Computed values

[DFT (r2SCAN)] monoclinic Sn₄Ge₃Si₃ (space group Cm, no. 8): a = 7.290 angstrom, lattice constant b = 4.216 angstrom, c-axis lattice parameter = 17.50 angstrom